Crystal & Case & Method & Remark & Result \\
\hline
thermal ALD of CoSi2 on Si-terminated CoSi2(111) from Co(CH2CHCH2)(CO)3, then SiH3CH3 & doses: 10 Pa for 2 s then 100 Pa for 10 s, with 5 s purges & a mean-field microkinetic model on optB88-vdW//rev-vdW-DF2 (worse than guessing on published processes) & this model missed its lab check; growth from the precursor alone may be false; the model has no sink for the precursor's carbon, so any that stays limits growth; unlimited, CVD-like growth from an endless supply of gas, with solid C favoured & net Co growth per cycle (400 °C) 12 atoms/nm²; net Si growth per cycle (400 °C) 24 atoms/nm² \\
thermal ALD of CoSi on Co/Si-terminated CoSi(100) from Co(iPr-dad)2, then SiH2I2 & doses: 10 Pa for 2 s then 100 Pa for 10 s, with 5 s purges, iPr-dad: 1,4-diisopropyl-1,4-diazabutadiene & a mean-field microkinetic model on optB88-vdW//rev-vdW-DF2 (worse than guessing on published processes) & this model missed its lab check; growth from the precursor alone may be false; the model has no sink for the precursor's carbon, so any that stays limits growth; some by-products' volatility is assumed; no growth of CoSi, with solid SiC favoured; that may be false, as this functional puts deposition too far uphill & net Co growth per cycle (200 °C) 0.013 atoms/nm²; net Si growth per cycle (200 °C) 0.026 atoms/nm² \\